barium calcium iron nitride BaCaFeN2 [C2/m] / Boltzmann equation in r2SCAN / share of the lattice thermal conductivity that is tunnelling between modes at 300 K by the Boltzmann equation in r2SCAN: 1.91 % / mean width of the phonons, as a share of their frequency, at 300 K by the Boltzmann equation in r2SCAN: 1.87 %
SrTeO4 (strontium tellurate) [Pbcn] / r2SCAN / lattice thermal conductivity in its best direction at 300 K by the Boltzmann equation in r2SCAN: 3.95 W/(m K)
Cd2SiS4 [I-4], (112) surface plane / r2SCAN+rVV10 / surface energy: 0.67 J/m2
As3Se2 [R-3m], (0001) surface plane / r2SCAN+rVV10 / surface energy: 0.21 J/m2